Computed values

Formula	Case	Method	Remark	Infrared intensity I_⊥ (per cell, field perpendicular to the surface plane) [km/mol]
hydroxylated α-cristobalite SiO2(101) (single silanols, 4.9 OH/nm²)	band of the scissor of NH2 bonded to Hf (one mode per cell) at the reacting site after the step O-HfCl3* + NH3 → O-HfCl2(NH2)* + HCl (earlier: HfCl4 binds at O-H and loses Cl as HCl), in-plane cell area of 1.6 nm²	rev-vdW-DF2	not checked against measurements; the product may have lower forms	7.4